{"formula": "CsNa2As", "sg": "Pmmn", "xc": "HSE", "calculated energy gap [eV]": 0.8}
{"formula": "NiAs-type MgSe", "xc": "G0W0 with spin-orbit coupling", "calculated energy gap [eV]": 4.0, "experiment": "MgSe (zincblende, F-43m): band gap 4.0 eV"}
{"formula": "Co5Si", "sg": "P-3m1", "xc": "r²SCAN", "calculated energy gap [eV]": 0.0}
{"formula": "Ni4Cu7Ga", "sg": "P63", "xc": "HSE", "calculated energy gap [eV]": 0.0}
{"formula": "CsTa8B2Te8", "sg": "P422", "xc": "r²SCAN", "calculated energy gap [eV]": 0.0}
{"formula": "Rh2O3", "sg": "Pbcn", "xc": "r²SCAN", "calculated energy gap [eV]": 1.0, "experiment": "Rh2O3 (I, R-3c): band gap 1.4 eV"}
{"formula": "Ni4(Se2O7)(SeO4)3", "sg": "Amm2", "xc": "r2SCAN+U+rVV10", "calculated energy gap [eV]": 3.0}
{"formula": "Cs2Rb2Ge4Nb2O15", "sg": "C2", "xc": "HSE", "calculated energy gap [eV]": 4.5}
{"formula": "Mg31SnTe24S8", "sg": "Cmm2", "xc": "HSEsol", "calculated energy gap [eV]": 2.5}
{"formula": "W4(N2)(N3H)(N3)22", "sg": "P1", "xc": "HSE06+D3", "calculated energy gap [eV]": 0.9}
{"formula": "La3Al5SiO14", "sg": "P3", "xc": "HSE", "calculated energy gap [eV]": 5.8}
{"formula": "Ag8PbMg16ZnGa6S32", "sg": "P-42m", "xc": "r2SCANh", "calculated energy gap [eV]": 1.6}
{"formula": "Ra2PO2N2H", "sg": "P212121", "xc": "HSE", "calculated energy gap [eV]": 4.4}
{"formula": "Bi2MgCdZnI12", "sg": "P312", "xc": "HSE", "calculated energy gap [eV]": 3.2}
{"formula": "CaPbLu7Al7O24", "sg": "P1", "xc": "PBE0", "calculated energy gap [eV]": 5.9}
{"formula": "CsY2Zr2N5", "sg": "R-3m", "xc": "r²SCAN", "calculated energy gap [eV]": 1.2}